Computed values

According to DD-PBE0 on HSE06 geometries, the Ge_N defect in wurtzite aluminum nitride (charge 0, spin 1/2, about C1 symmetry, nucleus: Al with 3 N at 1.85 to 1.88 Å and 1 Ge at 2.28 Å, 2.28 Å from the atom with the most spin) (remark: the isotropic part lacks core polarization) has an isotropic component of the aluminum-27 hyperfine interaction of 106 MHz and a ²⁷Al dipolar hyperfine coupling b (A∥ = a_iso + 2b) of 18.1 MHz.

At the DFT-HSE06 level, Mg on Al's site next to interstitial H in alpha-Al2O3 (space group R-3c) (charge -1, spin 1/2, about C3 symmetry, nucleus: Al with 6 O at 1.86 to 1.98 Å, 3.66 Å from the atom with the most spin, mean of 3 alike) (remark: this charge is never the stable one; the isotropic part lacks core polarization) shows an isotropic component of the aluminum-27 hyperfine interaction of 5.21 MHz and a ²⁷Al dipolar hyperfine coupling b (A∥ = a_iso + 2b) of 0.69 MHz.